DFT results

SiH2OH* fragmentation step giving SiH2* + OH* on an Ru(10-11) slab | optB88-vdW//rev-vdW-DF2 (remark: the same calculation in rev-vdW-DF2 missed its lab check; the barrier may be far too high, as the path may not begin at the reactant's lowest pose; no saddle, as the path falls straight to the products) | proposed-path barrier height above the adsorbed initial state 0.91 eV